Computed values

formula; method; log₁₀ of the hole density in cm⁻³; base-10 logarithm of the compensating charge per cubic centimeter; thermodynamic supersaturation [eV]
SnO, doped with 10^18.8 cm⁻³ Na, grown at 500 °C with anion share 1; HSE (33% exact exchange) defect energies in mass action; 18.68; 13.19; -0.103